DFT results

| crystal | symmetry | case | theory | remark | valence band maximum below the vacuum level [eV] |
|---|---|---|---|---|---|
| SnZrS₄(110) surface | No. 74 | 7.6 Å film | LDA | - | 6.32 |
| ordered InTe₀.₅Se₀.₅ | No. 160 | 2D sheet, 1 layer | revPBE+D3 | doubtful | 5.06 |